DFT results

formula & symmetry & case & method & remark & N(E) within ~0.4 eV of E$_{F}$ [states/eV per atom] \\
\hline
TiRu$_{3}$Al$_{2}$ & #123 & neutral ruthenium on the aluminum site, 24-atom supercell & HSEsol & - & 0.389 \\
Y$_{5}$Ge$_{3}$ & #193 & substitutional scandium on the yttrium site (8-fold site), 1 in every 20 substituted & HSE & - & 0.423 \\
Zr$_{3}$NbAl$_{12}$ & #99 & substitutional zinc on the aluminum site (site 2 of 8), 1 in every 24 substituted & r²SCAN & - & 0.273 \\
Sc$_{6}$As$_{2}$Te$_{3}$Se & #2 & - & BEEF-vdW & - & 0.549 \\
SrY$_{2}$Sn$_{9}$ & #123 & neutral tin vacancy (site 3 of 4), 24-atom supercell & HISS & - & 0.423 \\
Ta$_{4}$WTe$_{10}$ & #8 & neutral tellurium vacancy (site 10 of 10), 45-atom supercell & mBEEF & - & 0.687 \\
MgLa$_{2}$Au$_{3}$Ga$_{4}$ & #115 & neutral native magnesium interstitial, 30-atom supercell & HSE & - & 0.339 \\
AgAl$_{6}$ & #139 & neutral aluminum vacancy (site 1 of 3), 35-atom supercell & LDA & doubtful & 0.318 \\
Y$_{2}$PdAu$_{3}$Ga$_{4}$ & #115 & neutral gold on the yttrium site, 30-atom supercell & optPBE-vdW & - & 0.440 \\
Y$_{3}$AlN & #221 & - & MS1 & - & 0.383 \\
PtTe$_{2}$ & #164 & substitutional bismuth on the platinum site, 1 in every 9 substituted & r2SCAN-L & doubtful & 0.397 \\
A15 Cr$_{3}$Ge & - & substitutional cobalt on the germanium site, 1 in every 8 substituted & OFR2 & - & 0.832 \\
YScSb$_{2}$ & #166 & substitutional tin on the antimony site, 1 in every 14 substituted & HSE12 & - & 0.134 \\
Zr$_{2}$Ti$_{2}$GeSi & #99 & substitutional indium on the silicon site, 1 in every 4 substituted & r²SCAN & - & 0.828 \\
AgSn$_{2}$TeSe$_{3}$ & #166 & neutral tin on the selenium site, 28-atom supercell & optPBE-vdW & - & 0.347 \\
Nb$_{6}$InS$_{8}$ & #143 & neutral indium on the sulfur site (site 4 of 4), 30-atom supercell & r2SCAN+SOC & - & 0.338 \\